Simulation summary

ordered Ba0.5Ca0.5O (space group Pnma)
functional: r2SCAN
band-gap shift per unit pressure: -1.5 meV/GPa
computed change in band gap per unit volumetric strain: 0.12 eV
computed hydrostatic deformation potential of the lowest direct gap (dE/d ln V): 0.12 eV
bulk modulus: 83.4 GPa

MgH4S2I2 (space group Cmm2)
functional: r2SCAN + spin-orbit coupling
electronic band gap at the r2SCAN+SOC level: 4.10 eV

Mg1 Rb2 Se4 Sn1 (space group I-42m)
functional: r2SCAN+rVV10
mean net atomic charge of Rb from Bader analysis: 0.80 e
mean net atomic charge of Mg from Bader analysis: 1.64 e
mean net atomic charge of Sn from Bader analysis: 1.26 e
mean net atomic charge of Se from Bader analysis: -1.12 e

alpha-MnAs (space group P63/mmc)
functional: r2SCAN
mean atoms-in-molecules (AIM) basin volume for Mn: 11.6 Å^3
mean atoms-in-molecules (AIM) basin volume for As: 23.2 Å^3